Computed values

When BH adsorbed on Ru(10-15) is calculated with rev-vdW-DF2, the shortest bond from adsorbate B to surface Ru is 2.13 Å, the shortest bond from adsorbate H to surface Ru is 1.87 Å and the B-H bond length within the adsorbate is 1.33 Å. We ran RPBE on BH3 adsorbed on bare RuAl(110) (coverage 1.00 per nm², intact) (remark: partly dissociated, with a bond stretched by over 18%) and found that its shortest bond from adsorbate B to surface Ru is 2.19 Å.